Task: estimate the r2SCAN+rVV10 shifted to the HSE06 gap result for C13H14N2O6S (P-1, no. 2).
Answer: optical absorption edge at 1 μm⁻¹ (direct transitions only) 4.40 eV, theoretical optical absorption onset relative to Eg 0.05 eV, optical absorption edge at 10 μm⁻¹ (direct transitions only) 4.51 eV, absorption coefficient at 589 nm from direct transitions 0.00 per μm and ideal solar cell efficiency for a 0.5 μm thick absorber with direct absorption only 0.0 %

Task: estimate the r2SCAN+rVV10 result for Ba4BiAsO (I4mm, no. 107).
Answer: electron effective mass in the ab plane 0.20 m0 and electron m* (∥ c) 1.0 m0